Computed values

We ran optB88-vdW on rev-vdW-DF2 geometries on an ordered monolayer of the sulfonic acid C18H38O3S (R-SO3H → RSO3* + H*, R = octadecyl, H* on a surface anion) on bare Ga2O3(010) in its β phase (coverage 1.46 molecules nm⁻², 1 per surface cell) (remark: this kind of calculation missed its lab check; such changes were mostly too negative) and found that its surface-dipole contribution to the work function change on coating (vacuum-level step, no band bending) is -0.71 eV. We ran r2SCAN+rVV10 on rev-vdW-DF2 geometries on an ordered monolayer of the thiol C11H22S (R-SH → RS* + H*, R = undec-10-enyl, H* on a surface anion) on uncoated rutile-phase TiO2(110) (coverage 2.61 molecules nm⁻², 1 per surface cell) (remark: this kind of calculation missed its lab check; sensitive to the slab's thickness; such changes were mostly too negative; protons moved, so the layer isn't quite the equation's product) and found that its surface-dipole contribution to the work function change on coating (vacuum-level step, no band bending) is -1.23 eV. When an ordered monolayer of the carboxylic acid C9H18O2 (R-COOH → RCOO* + H*, R = octyl, H* on a surface anion) on bare GaN(10-10) (4.06 molecules per nm², 2 per cell) is calculated with optB88-vdW on rev-vdW-DF2 geometries (remark: this kind of calculation missed its lab check; such changes were mostly too negative), the surface-dipole contribution to the work function change on coating (vacuum-level step, no band bending) is -0.87 eV. When an ordered monolayer of the amine C18H39N (R-NH2 → RNH2*, R = octadecyl) on bare Al(111) (4.84 molecules per nm², 1 per cell) is calculated with BEEF-vdW on rev-vdW-DF2 geometries (remark: this kind of calculation missed its lab check; such changes were mostly too negative; a thicker slab binds a little more weakly; its size may be too small, as electrons can leak through the layer), the ΔWF upon coating is -2.43 eV. We ran rev-vdW-DF2 on an ordered monolayer of the phosphonic acid C6H2F5O3P (R-PO(OH)2 → RPO3H* + ½ H2, R = pentafluorophenyl) on unmodified copper (111) (coverage 3.64 molecules nm⁻², 2 per surface cell) (remark: this kind of calculation missed its lab check; such changes were mostly too negative) and found that its ΔWF upon coating is 0.24 eV. We ran optB88-vdW on rev-vdW-DF2 geometries on an ordered monolayer of the phosphonic acid C11H26NO3P (R-PO(OH)2 → RPO3H* + ½ H2, R = 11-aminoundecyl) on unmodified tantalum (110) (coverage 3.72 molecules nm⁻², 2 per surface cell) (remark: this kind of calculation missed its lab check; such changes were mostly too negative; noisy by about 0.05 eV; its size may be too small, as electrons may leak into the layer) and found that its ΔWF upon coating is -3.20 eV. We ran r2SCAN+rVV10 on rev-vdW-DF2 geometries on an ordered monolayer of the alcohol C8H18O (R-OH → RO* + H*, R = octyl, H* on a surface anion) on (001) face of bare monoclinic ZrO2 (coverage 2.48 molecules nm⁻², 2 per surface cell) (remark: this kind of calculation missed its lab check; such changes were mostly too negative; the surface may rebuild to a lower form) and found that its surface-dipole contribution to the work function change on coating (vacuum-level step, no band bending) is -0.94 eV. When an ordered monolayer of the sulfonic acid C10H5F17O3S (R-SO3H → RSO3* + ½ H2, R = 1H,1H,2H,2H-perfluorodecyl) on bare (110)-oriented RuAl surface (coverage 3.19 molecules nm⁻², 2 per surface cell) is calculated with BEEF-vdW on rev-vdW-DF2 geometries (remark: this kind of calculation missed its lab check; r2SCAN+rVV10's magnetism here may be an artefact; such changes were mostly too negative), the ΔWF upon coating is 0.64 eV. When an ordered monolayer of the phosphonic acid C6H7O3P (R-PO(OH)2 → RPO3H* + ½ H2, R = phenyl) on unmodified nickel (111) (coverage 4.81 molecules nm⁻², 2 per surface cell) is calculated with r2SCAN+rVV10 on rev-vdW-DF2 geometries (remark: this kind of calculation missed its lab check; such changes were mostly too negative), the ΔWF upon coating is -1.51 eV. When an ordered monolayer of the sulfonic acid C18H38O3S (R-SO3H → RSO3* + ½ H2, R = octadecyl) on bare Au(111) (3.43 molecules per nm², 1 per cell) is calculated with optB88-vdW on rev-vdW-DF2 geometries (remark: this kind of calculation missed its lab check; such changes were mostly too negative; noisy by about 0.05 eV; without the herringbone reconstruction), the ΔWF upon coating is 0.77 eV. When an ordered monolayer of the carboxylic acid C12H22O2 (R-COOH → RCOO* + ½ H2, R = undec-10-enyl) on bare Co(0001) (3.81 molecules per nm², 1 per cell) is calculated with BEEF-vdW on rev-vdW-DF2 geometries (remark: this kind of calculation missed its lab check; such changes were mostly too negative), the ΔWF upon coating is -0.95 eV. We ran rev-vdW-DF2 on an ordered monolayer of the phosphonic acid C11H25O4P (R-PO(OH)2 → RPO3H* + ½ H2, R = 11-hydroxyundecyl) on unmodified silver (111) (coverage 4.63 molecules nm⁻², 1 per surface cell) (remark: this kind of calculation missed its lab check; such changes were mostly too negative) and found that its ΔWF upon coating is -0.30 eV. We ran r2SCAN+rVV10 on rev-vdW-DF2 geometries on an ordered monolayer of the amine C12H27N (R-NH2 → RNH2*, R = dodecyl) on bare (10-10)-oriented AlN surface (coverage 2.59 molecules nm⁻², 2 per surface cell) (remark: this kind of calculation missed its lab check; such changes were mostly too negative; protons moved, so the layer isn't quite the equation's product) and found that its surface-dipole contribution to the work function change on coating (vacuum-level step, no band bending) is -0.91 eV. We ran BEEF-vdW on rev-vdW-DF2 geometries on an ordered monolayer of the thiol C6H6S (R-SH → RS* + ½ H2, R = phenyl) on bare CoSi2(111), ending in a Si-Co-Si trilayer (coverage 4.1 molecules nm⁻², 2 per surface cell) (remark: this kind of calculation missed its lab check; such changes were mostly too negative) and found that its ΔWF upon coating is -1.71 eV. When an ordered monolayer of the carboxylic acid C5H10O2 (R-COOH → RCOO* + H*, R = butyl, H* on a surface anion) on uncoated rutile-phase SnO2(110) (coverage 2.33 molecules nm⁻², 1 per surface cell) is calculated with optB88-vdW on rev-vdW-DF2 geometries (remark: this kind of calculation missed its lab check; sensitive to the slab's thickness; such changes were mostly too negative), the surface-dipole contribution to the work function change on coating (vacuum-level step, no band bending) is -1.92 eV. We ran BEEF-vdW on rev-vdW-DF2 geometries on an ordered monolayer of the alcohol C12H26O (R-OH → RO* + H*, R = dodecyl, H* on a surface anion) on uncoated rutile-phase GeO2(110) (coverage 3.74 molecules nm⁻², 2 per surface cell) (remark: this kind of calculation missed its lab check; sensitive to the slab's thickness; such changes were mostly too negative; protons moved, so the layer isn't quite the equation's product) and found that its surface-dipole contribution to the work function change on coating (vacuum-level step, no band bending) is -2.25 eV. We ran optB88-vdW on rev-vdW-DF2 geometries on an ordered monolayer of the phosphonic acid C18H39O3P (R-PO(OH)2 → RPO3H* + ½ H2, R = octadecyl) on unmodified rhodium (111) (coverage 4.02 molecules nm⁻², 1 per surface cell) (remark: this kind of calculation missed its lab check; such changes were mostly too negative; noisy by about 0.05 eV) and found that its ΔWF upon coating is -1.79 eV. We ran rev-vdW-DF2 on an ordered monolayer of the thiol C6H5F9S (R-SH → RS* + ½ H2, R = 1H,1H,2H,2H-perfluorohexyl) on unmodified platinum (111) (coverage 2.5 molecules nm⁻², 1 per surface cell) (remark: this kind of calculation missed its lab check; such changes were mostly too negative) and found that its ΔWF upon coating is -0.75 eV. When an ordered monolayer of the silanetriol C18H40O3Si (O-H* + R-Si(OH)3 → O-Si(OH)2R* + H2O, R = octadecyl) on hydroxylated monoclinic HfO2(001) at a bridging-OH density of 7.6 nm⁻² (coverage 3.79 molecules nm⁻², 1 per surface cell) is calculated with r2SCAN+rVV10 on rev-vdW-DF2 geometries (remark: this kind of calculation missed its lab check; such changes were mostly too negative; the silanes aren't cross-linked), the surface-dipole contribution to the work function change on coating (vacuum-level step, no band bending) is -0.58 eV. We ran rev-vdW-DF2 on an ordered monolayer of the carboxylic acid C19H38O2 (R-COOH → RCOO* + H*, R = octadecyl, H* on a surface anion) on bare tetragonal SrTiO3(001), TiO2-ended (coverage 4.95 molecules nm⁻², 3 per surface cell) (remark: this kind of calculation missed its lab check; such changes were mostly too negative) and found that its surface-dipole contribution to the work function change on coating (vacuum-level step, no band bending) is -0.79 eV. We ran BEEF-vdW on rev-vdW-DF2 geometries on an ordered monolayer of the amine C10H6F17N (R-NH2 → RNH2*, R = 1H,1H,2H,2H-perfluorodecyl) on bare (100)-oriented TiN surface (coverage 2.8 molecules nm⁻², 1 per surface cell) (remark: this kind of calculation missed its lab check; such changes were mostly too negative) and found that its ΔWF upon coating is -0.21 eV. We ran BEEF-vdW on rev-vdW-DF2 geometries on an ordered monolayer of the thiol C6H6S (R-SH → RS* + ½ H2, R = phenyl) on bare (100)-oriented ZrN surface (coverage 4.77 molecules nm⁻², 2 per surface cell) (remark: this kind of calculation missed its lab check; such changes were mostly too negative) and found that its ΔWF upon coating is 1.00 eV. When an ordered monolayer of the carboxylic acid C12H24O3 (R-COOH → RCOO* + ½ H2, R = 11-hydroxyundecyl) on unmodified tungsten (110) (coverage 4.72 molecules nm⁻², 1 per surface cell) is calculated with rev-vdW-DF2 (remark: this kind of calculation missed its lab check; such changes were mostly too negative; a carboxylate has bent over, and binds through its carbon too), the ΔWF upon coating is -0.62 eV. We ran BEEF-vdW on rev-vdW-DF2 geometries on an ordered monolayer of the carboxylic acid C7H6O2 (R-COOH → RCOO* + ½ H2, R = phenyl) on bare Ti(0001) (4.49 molecules per nm², 2 per cell) (remark: this kind of calculation missed its lab check; r2SCAN+rVV10's magnetism here may be an artefact; such changes were mostly too negative; a carboxylate has bent over, and binds through its carbon too; without spin, though the layer may be magnetic) and found that its ΔWF upon coating is -1.17 eV. We ran r2SCAN+rVV10 on rev-vdW-DF2 geometries on an ordered monolayer of the phosphonic acid C8H19O3P (R-PO(OH)2 → RPO3* + H2, R = octyl) on unmodified iridium (111) (coverage 3.93 molecules nm⁻², 1 per surface cell) (remark: this kind of calculation missed its lab check; such changes were mostly too negative) and found that its ΔWF upon coating is -1.60 eV. When an ordered monolayer of the phosphonic acid C11H23O3P (R-PO(OH)2 → RPO3H* + H*, R = undec-10-enyl, H* on a surface anion) on (001) face of bare monoclinic WO3 (coverage 3.69 molecules nm⁻², 2 per surface cell) is calculated with optB88-vdW on rev-vdW-DF2 geometries (remark: this kind of calculation missed its lab check; such changes were mostly too negative; protons moved, so the layer isn't quite the equation's product), the surface-dipole contribution to the work function change on coating (vacuum-level step, no band bending) is -1.77 eV. We ran rev-vdW-DF2 on an ordered monolayer of the phosphonic acid C18H39O3P (R-PO(OH)2 → RPO3H* + H*, R = octadecyl, H* on a surface anion) on bare (110)-oriented RuO2 surface (coverage 3.4 molecules nm⁻², 2 per surface cell) (remark: this kind of calculation missed its lab check; r2SCAN+rVV10's magnetism here may be an artefact; such changes were mostly too negative; a proton has passed between the heads, so the equation gives their average form; without spin, though the layer may be magnetic) and found that its ΔWF upon coating is -0.55 eV. When an ordered monolayer of the phosphonic acid C4H11O3P (R-PO(OH)2 → RPO3H* + ½ H2, R = butyl) on bare (110)-oriented NiAl surface (coverage 4.33 molecules nm⁻², 1 per surface cell) is calculated with optB88-vdW on rev-vdW-DF2 geometries (remark: this kind of calculation missed its lab check; such changes were mostly too negative; noisy by about 0.05 eV), the ΔWF upon coating is -1.89 eV. We ran rev-vdW-DF2 on an ordered monolayer of the phosphonic acid C6H6F9O3P (R-PO(OH)2 → RPO3H* + H*, R = 1H,1H,2H,2H-perfluorohexyl, H* on a surface anion) on adsorbate-free wurtzite-structure ZnO(10-10) (coverage 2.39 molecules nm⁻², 2 per surface cell) (remark: this kind of calculation missed its lab check; such changes were mostly too negative) and found that its surface-dipole contribution to the work function change on coating (vacuum-level step, no band bending) is 0.89 eV.